{"compound": "Sc4Sb2PS", "space_group": "P2/m", "system": "neutral scandium-site vacancy (next to 2 P, 1 S and 3 Sb), 32-atom cell", "method": "HISS", "near-Fermi-level density of states (DOS, window half-width ≈ 0.4 eV) [states/eV per atom]": 0.194}
{"compound": "TiMo2CrN4", "space_group": "Cm", "system": "oxygen at the nitrogen position (next to 3 Cr and 3 Ti), 1 in 16", "method": "GGA-PBEsol", "remark": "doubtful: the cells may differ in a second way, such as a distortion that only some of them made, so their differences needn't come from the stated change", "near-Fermi-level density of states (DOS, window half-width ≈ 0.4 eV) [states/eV per atom]": 0.466, "spin polarization ratio near the Fermi energy [%]": 3.96, "total spin moment m_s of the cell [μ_B]": 0.435, "largest on-site spin moment [μ_B]": 1.367}
{"compound": "Ag5Sn2", "space_group": "P-1", "method": "r²SCAN", "near-Fermi-level density of states (DOS, window half-width ≈ 0.4 eV) [states/eV per atom]": 0.295}
{"compound": "Ca2Mg3Y", "space_group": "P4/mmm", "system": "In substituting for Mg (14-fold site), 1 in 12", "method": "HSE12", "near-Fermi-level density of states (DOS, window half-width ≈ 0.4 eV) [states/eV per atom]": 0.607}
{"compound": "TaMo3Se6Te2", "space_group": "P-6m2", "method": "HSE", "near-Fermi-level density of states (DOS, window half-width ≈ 0.4 eV) [states/eV per atom]": 0.237}
{"compound": "Ti3WGeSi7", "space_group": "P2", "system": "neutral antisite germanium on the silicon sublattice (site 7 of 7), 36-atom cell", "method": "r²SCAN+SOC", "near-Fermi-level density of states (DOS, window half-width ≈ 0.4 eV) [states/eV per atom]": 0.290}
{"compound": "YPo", "space_group": "Fm-3m", "method": "vdW-DF2", "near-Fermi-level density of states (DOS, window half-width ≈ 0.4 eV) [states/eV per atom]": 0.720}
{"compound": "Sc4BiAsSe2", "space_group": "P2/m", "system": "sulfur at the selenium position (site 2 of 2), 1 in 8", "method": "HSE", "near-Fermi-level density of states (DOS, window half-width ≈ 0.4 eV) [states/eV per atom]": 0.328}
{"compound": "Y6In5Ga", "space_group": "C2/m", "system": "neutral yttrium-site vacancy (next to 2 Ga, 6 In and 6 Y), 36-atom cell", "method": "GGA-PBEsol", "near-Fermi-level density of states (DOS, window half-width ≈ 0.4 eV) [states/eV per atom]": 0.588}
{"compound": "AlB2-type TiB2", "system": "bismuth at the titanium position, 1 in 8", "method": "GGA-PBEsol", "near-Fermi-level density of states (DOS, window half-width ≈ 0.4 eV) [states/eV per atom]": 0.223}
{"compound": "Fe6PtPdNi4", "space_group": "P4mm", "system": "Cu substituting for Ni (site 3 of 4), 25% Cu", "method": "HSEsol", "near-Fermi-level density of states (DOS, window half-width ≈ 0.4 eV) [states/eV per atom]": 0.439, "spin polarization ratio near the Fermi energy [%]": -52.27, "total spin moment m_s of the cell [μ_B]": 21.53, "largest on-site spin moment [μ_B]": 3.312}
{"compound": "Hf3VC4", "space_group": "Pm-3m", "system": "neutral carbon-site vacancy (next to 6 Hf), 32-atom cell", "method": "r²SCAN+SOC", "near-Fermi-level density of states (DOS, window half-width ≈ 0.4 eV) [states/eV per atom]": 0.389}